Computed values

TaCu₃Te₂Se₂ [Cmm2, no. 35], (010) surface plane by r2SCAN+rVV10 → surface energy 0.74 J/m2
Ag₂KTe₂ [I4/mmm, no. 139], (001) surface plane by r2SCAN+rVV10 → surface energy 0.34 J/m2
Rh₂ZrSi₂ [I4/mmm, no. 139], (103) surface plane by r2SCAN meta-GGA → surface energy 1.88 J/m2
MnW₂B₂ [P4/mbm, no. 127], (100) surface plane by r2SCAN meta-GGA → surface energy 3.27 J/m2
In₅P₃Te₃ [Cm, no. 8], (001) surface plane by r2SCAN+rVV10 → surface energy 0.64 J/m2
Ga₅Li [P6/mmm, no. 191], (213̄1) surface plane by r2SCAN+rVV10 → surface energy 0.20 J/m2
V₄MnNiO₁₂ [C2, no. 5], (010) surface plane by r2SCAN+U → surface energy 0.56 J/m2
Ni₂Si [P6̄2m, no. 189], (0001) surface plane, NSP calculation by r2SCAN meta-GGA → surface energy 2.07 J/m2
C49 ZrSi₂, (021) surface plane by r2SCAN meta-GGA → surface energy 1.44 J/m2
HgCuAgGeTe₄ [I4̄, no. 82], (101) surface plane by r2SCAN meta-GGA → surface energy 0.29 J/m2
Cr3Si-type OsMo₃, (211) surface plane by r2SCAN+rVV10 → surface energy 3.57 J/m2
orthorhombic perovskite HfCdO₃, (140) surface plane by r2SCAN meta-GGA → surface energy 1.39 J/m2
Hf₃Si [P4₂/n, no. 86], (130) surface plane by r2SCAN meta-GGA → surface energy 2.12 J/m2
CdIn16Ge7Te32 [I-4], (112) surface by GGA-PBEsol (remark: may be polar) → surface energy 0.28 J/m2
SnTiS₃ [Pnma, no. 62], (100) surface plane by r2SCAN+rVV10 → surface energy 0.38 J/m2
Hf₃C₂O [C2/m, no. 12], (102̄) surface plane by GGA-PBEsol → surface energy 1.91 J/m2
Be₂AgPd₃ [P4/mmm, no. 123], (001) surface plane by r2SCAN meta-GGA → surface energy 1.32 J/m2
AlGaO₃ [R32, no. 155], (101̄4) surface plane by r2SCAN meta-GGA → surface energy 1.68 J/m2
Ca₄Sb₂S [I4̄2d, no. 122], (100) surface plane by r2SCAN meta-GGA (remark: may be polar) → surface energy 0.89 J/m2
Tl₉Ir₄Y₁₁ [Cmmm, no. 65], (010) surface plane by r2SCAN meta-GGA → surface energy 1.06 J/m2
Ca2TiO4 [Pbam], (011) surface by r2SCAN meta-GGA → surface energy 1.07 J/m2
Zr6Co2N [P21/c], (10-4) surface, no spin by r2SCAN meta-GGA → surface energy 1.86 J/m2
Al₄Bi₂O₉ [Pbam, no. 55], (001) surface plane by r2SCAN meta-GGA → surface energy 0.89 J/m2
MnNiBi₂O₆ [C2/c, no. 15], (112) surface plane by r2SCAN+U → surface energy 1.02 J/m2
LaSbO₄ [P2₁/c, no. 14], (210) surface plane by r2SCAN meta-GGA → surface energy 1.18 J/m2
AlNiSc [P6̄2m, no. 189], (202̄1) surface plane, NSP calculation by r2SCAN meta-GGA → surface energy 1.69 J/m2
LaGeSbO₆ [P312, no. 149], (21̄1̄2) surface plane by r2SCAN+rVV10 → surface energy 1.31 J/m2
SC16 GaAs [Pa3̄, no. 205], (210) surface plane by r2SCAN+rVV10 → surface energy 0.83 J/m2; vs observed: GaAs (F-43m): surface energy = 0.76 J/m² (single crystal, (110) face, double cantilever beam)
KRbCO₃ [C2/c, no. 15], (112) surface plane by r2SCAN meta-GGA → surface energy 0.34 J/m2
Hf₅YN₆ [C2/m, no. 12], (131) surface plane by r2SCAN meta-GGA → surface energy 1.57 J/m2
Pd₃Sr₂Sb₂As [Immm, no. 71], (001) surface plane by r2SCAN meta-GGA → surface energy 0.80 J/m2
CuIrCa [Imma, no. 74], (110) surface plane by r2SCAN meta-GGA → surface energy 1.40 J/m2